O-precovered W(110) (θ_O = 0.5 ML, 2×1, threefold hollows) after F adsorption to a coverage of 21.2 nm⁻², in-plane supercell area: 1.13 nm2 / r2SCAN+rVV10 (remark: a rebuilt layer, which a real surface needn't reach; this method missed its lab check on level shifts) / work function Φ 6.49 eV / ΔWF vs. unmodified surface 1.36 eV
Pt in Fm3̄m, freestanding (111) thin film (t = 1.13 nm), slab of 5 atomic layers, ordered F adlayer (7.5 atoms/nm²) on the top surface / r2SCAN on rescaled PBEsol geometries (remark: this method missed its lab check on elements' work functions) / electron work function W, mean of the top and bottom sides 6.89 eV
Pd₂Al₃ in P3̄m1, freestanding (101̄0) thin film (t = 0.44 nm), 4 atomic planes, top and bottom surfaces terminated by aluminum / DFT-r2SCAN (remark: this method missed its lab check on elements' work functions) / work function 4.27 eV
adlayer of hfac on Al/Cu-terminated θ-CuAl2(101), 1.88 nm² cell, hfac: hexafluoroacetylacetonate / rev-vdW-DF2 (remark: the surface itself rearranges) / work function at a coverage of 0.5 per nm² 4.76 eV / Δq_Bader per adsorbate (mean, negative for electron gain) at 0.5 nm⁻² -2.64 e / work function at a coverage of 2.1 per nm² 5.27 eV / Δq_Bader per adsorbate (mean, negative for electron gain) at 2.1 nm⁻² -2.03 e / work function at a coverage of 2.7 per nm² 5.43 eV
Au in Fm3̄m, freestanding (111) thin film (t = 5 nm), 21-atomic-layer-thick film / PBEsol on rescaled r2SCAN geometries (remark: this method missed its lab check on elements' work functions) / work function 5.30 eV
ScAl in Pm3̄m, freestanding (110) thin film (t = 1.43 nm), 6-atomic-layer-thick film / DFT-r2SCAN (remark: this method missed its lab check on elements' work functions) / work function 3.59 eV
PtAl₂ in Fm3̄m, freestanding (110) thin film (t = 0.21 nm), number of atomic layers N = 1 / DFT-r2SCAN (remark: this method missed its lab check on elements' work functions) / work function 4.46 eV
Co in Fm3̄m, freestanding (100) thin film (t = 2.94 nm), 17-atomic-layer-thick film / DFT-PBEsol (remark: this method missed its lab check on elements' work functions) / work function 4.78 eV
single indium atom on free-standing graphene with a C monovacancy under a 2% biaxial tensile strain, landing site, 71 atoms in the sheet supercell / r2SCAN+rVV10 / work function Φ from the vacuum level on the atom's side 4.45 eV
C54-type TiSi₂(001), clean and reconstructed, after O adsorption at 7.7 nm⁻², in-plane supercell area: 1.57 nm2 / r2SCAN+rVV10 (remark: a rebuilt layer, which a real surface needn't reach) / work function Φ 4.82 eV / ΔWF vs. unmodified surface 0.32 eV
adlayer of acac on Ir(100), 1.86 nm² cell, acac: acetylacetonate / rev-vdW-DF2 (remark: at best metastable in rev-vdW-DF2; lies above a mixture of thinner and denser layers in rev-vdW-DF2) / work function at a coverage of 3.8 per nm² 3.28 eV / Δq_Bader per adsorbate (mean, negative for electron gain) at 3.8 nm⁻² -0.59 e
initially clean ZrN(100) with 1.2 nm⁻² N exchanged for O, in-plane supercell area: 0.84 nm2 / r2SCAN+rVV10 / work function Φ 2.33 eV / ΔWF vs. unmodified surface 0.04 eV
bare TaN(100) in the cubic structure following hydrogen adsorption, 2.6 × 10¹⁴ cm⁻² H added, in-plane supercell area: 0.77 nm2 / rev-vdW-DF2//r2SCAN+rVV10 (remark: r2SCAN+rVV10's magnetism here may be an artefact; the starting surface has a lower form) / work function Φ 4.36 eV / ΔWF vs. unmodified surface 0.84 eV
Al2Sc in Fd-3m, free-standing 0.95 nm diameter [110] nanowire, 21 atoms per repeat, as Al14Sc7 / DFT-r2SCAN (remark: this method missed its lab check on elements' work functions; magnetic here, unlike the bulk, perhaps spuriously) / work function 3.90 eV
Cu2Al3 in P-3m1, free-standing 0.99 nm diameter [10-10] nanowire, 38 atoms per repeat, as Al22Cu16 / PBEsol on rescaled r2SCAN geometries (remark: this method missed its lab check on elements' work functions; run without spin, though it may be magnetic) / work function 4.40 eV
Os in P63/mmc, free-standing 0.65 nm thick (0001) film, 3 atomic layers, with 7.7 N atoms/nm² adsorbed in an ordered layer on the top face / RPBE on rescaled r2SCAN geometries (remark: this method missed its lab check on elements' work functions) / electron work function W, mean of the top and bottom sides 5.50 eV